Computed values

monoclinic CuBeGaSe3 in Cc by DFT-r2SCAN => calculated band gap 1.33 eV
PdTlAs in C2/m by DFT-r2SCAN => calculated band gap 0.00 eV
triclinic C4P2F12 in P-1 by DFT-HSE06 => calculated band gap 5.14 eV
BaBAsO5 in P3121 by DFT-HSE06 => calculated band gap 5.85 eV
cubic Li13P4N10Br3 in Fm-3m by DFT-HSE06 => calculated band gap 4.78 eV
rhombohedral Li7NbO6 in R3 by DFT-HSE06 => calculated band gap 5.47 eV
triclinic ScTi7Nb8C16 in P-1 by DFT-r2SCAN => calculated band gap 0.00 eV
orthorhombic BaAg2SnS4 in I222 by DD-RSH-CAM with spin-orbit coupling => calculated band gap 1.83 eV; vs observed: band gap = 1.88 eV (orthorhombic, single crystal)